First-principles data

crystal & space group & theory & remark & result \\
\hline
Ti2SnN & R-3m, no. 166 & PET-OMAD-S (machine-learned potential) & - & Voigt–Reuss–Hill shear modulus 39.50 GPa; polycrystalline Young's modulus (Hill) 108.2 GPa; elastic stiffness constant C11 201.6 GPa; elastic stiffness constant C12 92.32 GPa; elastic stiffness constant C13 111.5 GPa; elastic stiffness constant C33 215.9 GPa \\
V4CN & C2/m & PET-OMat-S (machine-learned potential) & - & Voigt–Reuss–Hill shear modulus 108.9 GPa; polycrystalline Young's modulus (Hill) 281.3 GPa; Poisson's ratio from the Hill-averaged bulk and shear moduli 0.292; longitudinal wave velocity of the polycrystalline aggregate 7.913 km s⁻¹; S-wave velocity of the polycrystalline material 4.290 km s⁻¹; elastic Debye temperature θD 645.8 K \\
GaAl2BSb4 & Pm, no. 6 & PBEsol & - & Voigt–Reuss–Hill shear modulus 35.61 GPa; polycrystalline Young's modulus (Hill) 89.36 GPa; Poisson's ratio from the Hill-averaged bulk and shear moduli 0.255; HV (empirical estimate) 5.377 GPa; longitudinal wave velocity of the polycrystalline aggregate 4.657 km s⁻¹ \\
Ca3SnGe2Te6 & P1, no. 1 & PET-MAD-S 1.6 (machine-learned potential) & - & Voigt–Reuss–Hill shear modulus 22.61 GPa; polycrystalline Young's modulus (Hill) 55.39 GPa; Γ-point frequency of the computational cell's topmost phonon branch 179.7 cm^-1; mixing enthalpy with respect to Pm CaGeTe2 and Pm CaSnTe2 2.114 meV atom⁻¹; Poisson's ratio from the Hill-averaged bulk and shear moduli 0.225; longitudinal wave velocity of the polycrystalline aggregate 3.550 km s⁻¹ \\
Na2PbCdCl6 & R3, no. 146 & SevenNet-l3i5 (machine-learned potential) & - & Voigt–Reuss–Hill shear modulus 8.71 GPa; polycrystalline Young's modulus (Hill) 23.16 GPa; elastic stiffness constant C11 33.54 GPa; elastic stiffness constant C12 17.70 GPa; elastic stiffness constant C13 17.20 GPa; elastic stiffness constant C33 33.61 GPa \\
Mn2VAl3 & P4/mmm, no. 123 & HSE06 & doubtful & Voigt–Reuss–Hill shear modulus 81.18 GPa; polycrystalline Young's modulus (Hill) 191.3 GPa; elastic stiffness constant C11 238.5 GPa; elastic stiffness constant C12 10.59 GPa; elastic stiffness constant C13 51.45 GPa; elastic stiffness constant C33 187.9 GPa \\
Cd6Te3S2Se & Cm, no. 8 & Stillinger-Weber (force field) & - & Voigt–Reuss–Hill shear modulus 26.41 GPa; polycrystalline Young's modulus (Hill) 67.20 GPa; Γ-point frequency of the computational cell's topmost phonon branch 347.4 cm^-1; mixing enthalpy with respect to P31m Cd6S5Se and P31m Cd6Te5Se 18.89 meV atom⁻¹; Poisson's ratio from the Hill-averaged bulk and shear moduli 0.272; longitudinal wave velocity of the polycrystalline aggregate 3.878 km s⁻¹ \\
BaCa2Bi2 & P-3m1, no. 164 & PET-OMAD-S (machine-learned potential) & - & Voigt–Reuss–Hill shear modulus 14.90 GPa; polycrystalline Young's modulus (Hill) 37.81 GPa; elastic stiffness constant C11 47.00 GPa; elastic stiffness constant C12 19.31 GPa; elastic stiffness constant C13 20.72 GPa; elastic stiffness constant C33 32.81 GPa \\